HSE06 on r2SCAN geometries predicts that an O atom (bonded to 1 In and 2 Ga; 3.02 Å from the defect) at interstitial H (charge -1; as H on metal; nearest metals Ga at 1.6 Å, Zn at 2.5 Å, Zn at 2.8 Å, Ga at 3.1 Å and Ga at 3.2 Å) in a-InGaZnO4 (cooling rate 270 K/ps) (remark: such values missed their lab check; a learned potential made the glass; usually not the lowest form at this charge) has a C_Q(¹⁷O) of 5.05 MHz.